* TiMgO3 in C2/m, +1% biaxial strain in the (001) plane: r2SCAN longest distance from O to its first shell of neighbours 2.319 Å, strain normal to the (001) plane -0.794 %
* SiGe3 in P-4m2, +1.2% biaxial strain in the (001) plane: Tersoff (force field) volume 22.3 Å³ per atom
* CoRuMo2 in P3m1: r2SCAN volume 14.1 Å³ per atom
* Be2GaN2Cl in P-6m2: PET-OMAD-S+D3(BJ) (machine-learned potential) energy of formation -0.64 eV per atom
* NaGe3P3 in Pmc21: PBE mean electron mass 0.40 electron masses
* Zn3BeMg2Te6 in P3m1: PET-MAD-S 1.6 (machine-learned potential) elastic constant C44 16.39 GPa
* In4TeSeS2 in R3m: SevenNet-0+D3(BJ) (machine-learned potential) energy of formation -0.47 eV per atom
* Sn2GeSi in P3m1, +1.5% biaxial strain in the (0001) plane, other dimensions held: GFN1-xTB (tight binding) (remark: without LO-TO splitting) top optical phonon 339 cm⁻¹